Computed values

We ran r2SCAN on CaCuSn in P63/mmc and found that its heat of formation is -0.44 eV/atom.

We ran r2SCAN+DMFT at 600 K with a fixed double counting, paramagnetic, with an assumed rate for phonons on HoFe2B2 in I4/mmm and found that its ρ_DMFT(600 K) is 73 μΩ-cm.

We ran r2SCANh on Mg2BiN in R-3m and found that its heat of formation is -0.63 eV/atom.

We ran r2SCAN on Ti3Ga3C in Fd-3m and found that its mean atomic volume is 14.0 Å³/atom.

We ran r2SCAN on AgHg2AlTe4 in I-42m and found that its ρ_calc is 6.57 g/cm^3, its energy above the convex hull of competing phases is 3 meV atom⁻¹ and its crystal binding energy relative to isolated atoms is 2.37 eV/atom.

We ran r2SCAN+rVV10 on BiIn4Te3 in I4/mmm and found that its net magnetization is 0.00 μB per atom.

When Tl2In in Cmmm is calculated with Meep, on r2SCAN, the wire-grid ER (365 nm) is 21.9 dB and the transmittance of the wire-grid polarizer at 365 nm is 75 %.

We ran r2SCAN on Ti6C4As in Cmcm and found that its shear modulus is 145 GPa and its Young's modulus is 352 GPa.